Simulation summary

Formula & System & Theory & Remark & Infrared intensity (per cell, field normal to the surface) [km/mol] \\
\hline
α-cristobalite SiO2(101) with 4.9 single silanols per nm² & band of the Si-O stretch of OH bonded to Si (mixed with the bend of OH bonded to Si; motion of the slab's own bonds; the lower in wavenumber of 2 such; 3 modes per cell) at the reacting site after the step O-MoOCl3* + H → O-MoOCl2* + HCl (earlier: MoOCl4 binds at O-H and loses Cl as HCl), 1.6 nm² cell & r²SCAN+rVV10 & not checked against measurements; the product may have lower forms & 27 \\